Simulation summary

With r2SCAN+rVV10, we obtain for Tl2CuCdBr6 in I4/m a nearest-neighbour bond length d(Cu–Br) of 2.43 angstrom, a nearest-neighbour bond length d(Cd–Br) of 2.67 angstrom and a nearest-neighbour bond length d(Tl–Br) of 3.40 angstrom.
With r2SCAN+rVV10, we obtain for K2Mg2BiSb in P4mm a nearest-neighbour bond length d(Mg–Sb) of 2.92 angstrom, a nearest-neighbour bond length d(Mg–Bi) of 2.97 angstrom, a nearest-neighbour bond length d(K–Bi) of 3.63 angstrom and a nearest-neighbour bond length d(K–Sb) of 3.63 angstrom.
With r2SCAN+U, we obtain for ZnNiMoO(PO4)2 in Pnma a nearest-neighbour bond length d(P–O) of 1.52 angstrom, a nearest-neighbour bond length d(Mo–O) of 1.91 angstrom, a nearest-neighbour bond length d(Zn–O) of 2.00 angstrom and a nearest-neighbour bond length d(Ni–O) of 2.04 angstrom.
Calculations on Ba3Ni7B2 in R-3m with r2SCAN yield a nearest-neighbour bond length d(Ni–B) of 2.04 angstrom, a smallest nickel–nickel separation d_min of 2.56 angstrom and a nearest-neighbour bond length d(Ba–Ni) of 3.01 angstrom.
Calculations on Sc2NiPdGa4 in Amm2 with r2SCAN yield a nearest-neighbour bond length d(Ni–Ga) of 2.45 angstrom, a smallest gallium–gallium separation d_min of 2.49 angstrom, a nearest-neighbour bond length d(Pd–Ga) of 2.53 angstrom, a nearest-neighbour bond length d(Sc–Ni) of 2.72 angstrom and a nearest-neighbour bond length d(Sc–Pd) of 2.75 angstrom.
Calculations on Y3Rh2Sn3 in P-62m with r2SCAN yield a nearest-neighbour bond length d(Rh–Sn) of 2.87 angstrom and a nearest-neighbour bond length d(Y–Rh) of 2.94 angstrom.
Calculations on Y2Zn6In in P-3m1 with r2SCAN yield a smallest zinc–zinc separation d_min of 2.54 angstrom, a nearest-neighbour bond length d(Zn–In) of 2.74 angstrom and a nearest-neighbour bond length d(Y–Zn) of 3.11 angstrom.
With r2SCAN, we obtain for RhCu2 in Cm a smallest copper–copper separation d_min of 2.55 angstrom and a nearest-neighbour bond length d(Rh–Cu) of 2.57 angstrom.
Calculations on KCo3Fe(PO4)3 in Pnnm with r2SCAN+U yield a nearest-neighbour bond length d(P–O) of 1.51 angstrom, a nearest-neighbour bond length d(Co–O) of 1.98 angstrom, a nearest-neighbour bond length d(Fe–O) of 2.03 angstrom and a nearest-neighbour bond length d(K–O) of 2.75 angstrom.
With r2SCAN, we obtain for Mn5Si3 in Cmmm a nearest-neighbour bond length d(Mn–Si) of 2.39 angstrom.
Calculations on Er2OBr3 in C2/m with r2SCAN+rVV10 yield a nearest-neighbour bond length d(Er–O) of 2.19 angstrom and a nearest-neighbour bond length d(Er–Br) of 2.85 angstrom.
With r2SCAN, we obtain for Co13Ni2 in P-1 a smallest cobalt–cobalt separation d_min of 2.39 angstrom and a nearest-neighbour bond length d(Co–Ni) of 2.43 angstrom.
Calculations on Hg3ZnTe4 in I-42m with r2SCAN+rVV10 yield a nearest-neighbour bond length d(Zn–Te) of 2.64 angstrom and a nearest-neighbour bond length d(Hg–Te) of 2.82 angstrom.
With r2SCAN, we obtain for MgAu5Bi in P4/mmm a smallest gold–gold separation d_min of 2.86 angstrom, a nearest-neighbour bond length d(Mg–Au) of 2.86 angstrom and a nearest-neighbour bond length d(Au–Bi) of 3.04 angstrom.
With r2SCAN+rVV10, we obtain for K3Tb2BiTe6 in C2/m a nearest-neighbour bond length d(Tb–Te) of 3.11 angstrom, a nearest-neighbour bond length d(Bi–Te) of 3.14 angstrom and a nearest-neighbour bond length d(K–Te) of 3.47 angstrom.
Calculations on simple cubic Bi with r2SCAN+rVV10 yield a smallest bismuth–bismuth separation d_min of 3.24 angstrom.
With r2SCAN, we obtain for Y2Au5Zn5 in Pmmm a smallest zinc–zinc separation d_min of 2.61 angstrom, a nearest-neighbour bond length d(Au–Zn) of 2.68 angstrom and a nearest-neighbour bond length d(Y–Au) of 2.99 angstrom.
Calculations on RbK3Th2Te6 in C2/m with r2SCAN+rVV10 yield a nearest-neighbour bond length d(Th–Te) of 2.97 angstrom, a nearest-neighbour bond length d(K–Te) of 3.36 angstrom and a nearest-neighbour bond length d(Rb–Te) of 3.51 angstrom.
With r2SCAN, we obtain for Y2AuAl2 in C2/m a nearest-neighbour bond length d(Au–Al) of 2.59 angstrom, a nearest-neighbour bond length d(Y–Au) of 3.07 angstrom and a nearest-neighbour bond length d(Y–Al) of 3.11 angstrom.
With r2SCAN, we obtain for Rh8Zn in I4/mmm a smallest rhodium–rhodium separation d_min of 2.68 angstrom and a nearest-neighbour bond length d(Rh–Zn) of 2.70 angstrom.
Calculations on Tl2Re3S6 in C2/c with r2SCAN yield a smallest sulfur–sulfur separation d_min of 2.12 angstrom, a nearest-neighbour bond length d(Re–S) of 2.39 angstrom and a nearest-neighbour bond length d(Tl–S) of 3.03 angstrom.
Calculations on Tb2B2C3 in Cmmm with r2SCAN yield a smallest carbon–carbon separation d_min of 1.33 angstrom, a nearest-neighbour bond length d(B–C) of 1.54 angstrom and a nearest-neighbour bond length d(Tb–C) of 2.55 angstrom.
Calculations on RbTlPbF4 in I4mm with r2SCAN yield a nearest-neighbour bond length d(Tl–F) of 2.25 angstrom, a nearest-neighbour bond length d(Pb–F) of 2.30 angstrom and a nearest-neighbour bond length d(Rb–F) of 2.85 angstrom.
With r2SCAN, we obtain for BaIn4Ga3 in P4/mmm a smallest gallium–gallium separation d_min of 2.53 angstrom, a nearest-neighbour bond length d(In–Ga) of 2.85 angstrom and a nearest-neighbour bond length d(Ba–In) of 3.64 angstrom.
With r2SCAN, we obtain for Sc2Rh6B in Fm-3m a nearest-neighbour bond length d(Rh–B) of 2.06 angstrom and a nearest-neighbour bond length d(Sc–Rh) of 2.82 angstrom.
With r2SCAN+rVV10, we obtain for NaLi2TaSe4 in P-42m a nearest-neighbour bond length d(Ta–Se) of 2.40 angstrom, a nearest-neighbour bond length d(Li–Se) of 2.59 angstrom and a nearest-neighbour bond length d(Na–Se) of 2.93 angstrom.
With r2SCAN+rVV10, we obtain for Fr2NaTmCl6 in Fm-3m a nearest-neighbour bond length d(Tm–Cl) of 2.58 angstrom, a nearest-neighbour bond length d(Na–Cl) of 2.74 angstrom and a nearest-neighbour bond length d(Fr–Cl) of 3.76 angstrom.
Calculations on Ti5MoGa3 in P6_3/mcm with r2SCAN yield a nearest-neighbour bond length d(Ti–Ga) of 2.59 angstrom, a smallest molybdenum–molybdenum separation d_min of 2.69 angstrom and a smallest titanium–titanium separation d_min of 2.69 angstrom.
With r2SCAN+rVV10, we obtain for CrAsS4 in C2/m a nearest-neighbour bond length d(As–S) of 2.34 angstrom and a nearest-neighbour bond length d(Cr–S) of 2.36 angstrom.
Calculations on PuTa2O7 in C2/m with r2SCAN+U yield a nearest-neighbour bond length d(Ta–O) of 1.92 angstrom and a nearest-neighbour bond length d(Pu–O) of 2.32 angstrom.
Calculations on GdTaC2 in R-3m with r2SCAN yield a nearest-neighbour bond length d(Ta–C) of 2.26 angstrom and a nearest-neighbour bond length d(Gd–C) of 2.50 angstrom.
Calculations on K2NpPuSe4 in P2/m with r2SCAN+rVV10 yield a nearest-neighbour bond length d(Pu–Se) of 2.94 angstrom, a nearest-neighbour bond length d(Np–Se) of 2.95 angstrom and a nearest-neighbour bond length d(K–Se) of 3.30 angstrom.